DFT results

a mean-field microkinetic model on r2SCAN+rVV10//rev-vdW-DF2 (worse than guessing on published processes) gives thermal ALD of Ru on Ru(0001) from Ru(dmpd)2, then HI, then H2 (doses: 10 Pa for 2 s then 100 Pa for 10 s then 100 Pa for 10 s, with 5 s purges, dmpd: 2,4-dimethylpentadienyl) (remark: this model missed its lab check; the model has no sink for the precursor's carbon, so any that stays limits growth; self-limited growth) a net Ru growth per cycle (300 °C) of 0.94 atoms/nm² and a net Ru growth per cycle (400 °C) of 0.90 atoms/nm².